According to DFT (PBEsol), YAg4Ga in F-43m has a bulk modulus of 98 GPa.
According to PET-OMat-S (machine-learned potential), SrPbFeTaO6 in F-43m (remark: not the ground state) has a bulk modulus of 176 GPa.
According to PET-MAD-S 1.6 (machine-learned potential), MgAg2GeSeTe3 in Cm, No. 8 has a bulk modulus of 44 GPa.
At the PET-OMAD-S (machine-learned potential) level, antifluorite Mg2Sn in Fm-3m shows a bulk modulus of 45 GPa. Experimentally, Mg2Sn (Fm-3m) has a bulk modulus of 41.3 GPa (Voigt average from measured stiffnesses).